DFT results

crystal  space group  case  functional  result
TaWMo4P6  P1  neutral Mo vacancy (site 2 of 4), 36-atom cell, from the pure elements  GGA-PBEsol  formation energy E_f 2.2 eV
C1 Ge1 Si2  Pmn2_1  -  GFN1-xTB (tight binding)  theoretical band-gap energy 0.0 eV